formula  space group  functional  result
Al2Cl8KRb  R-3, rhombohedral  DFT-HSE06  computed E_g 6.93 eV
CsF6IrLi  P312, trigonal  r²SCAN shifted to the HSE06 gap  long-wavelength refractive index 1.52; optical dielectric constant 2.31; refractive index at 589 nm 1.57; Δn (long-wavelength limit) 0.032; Δn at 589 nm 0.073; direct absorption edge (α = 1 μm⁻¹) 2.24 eV
Be2F8KRb3  P-3m1, trigonal  DFT-HSE06  computed E_g 8.70 eV
B2GaMg2Pt5  P4/mbm, tetragonal  DFT-r2SCAN  Im ε_inter at ħω = 0.5 eV 72; Im ε_inter at ħω = 0.75 eV 53; Im ε_inter at ħω = 1 eV 30; Im ε_inter at ħω = 1.25 eV 21; Im ε_inter at ħω = 1.5 eV 18; Im ε_inter at ħω = 2 eV 19
Br6In2NaPu  R3, rhombohedral  DFT-HSE06  computed E_g 3.00 eV
Sc2(SeO3)(SeO4)(TeO3)  P21/c  DFT-HSE06  computed minimum direct band gap 5.46 eV; computed energy gap including spin-orbit interaction 5.38 eV; computed min. direct gap (incl. SOC) 5.46 eV
Bi3O10P2  P-1, triclinic  DFT-r2SCAN  electronic DOS at the Fermi energy 0.25 per eV per atom
Cl8RbSn2Ti  P-1, triclinic  DFT-HSE06  computed E_g 2.75 eV
Zr3PtS  Cmcm  DFT-r2SCAN  d_NN(Zr–S) 2.50 Å; d_NN(Zr–Pt) 2.74 Å
Cr3NPt  P-4m2, tetragonal  DFT-r2SCAN  logarithmic volume derivative of the magnetic moment 1.08; bulk modulus B 165 GPa
ScTi2ZnC  P4/mmm  DFT-r2SCAN  mean Sc Bader volume 10.8 Å³; mean Ti Bader volume 12.1 Å³; mean Zn Bader volume 27.0 Å³; mean C Bader volume 15.0 Å³
AlCa2Cu3Ga4  P-4m2, tetragonal  DFT-r2SCAN  d_NN(Cu–Ga) 2.41 Å; d_NN(Ga–Al) 2.55 Å; d_NN(Ca–Ga) 3.14 Å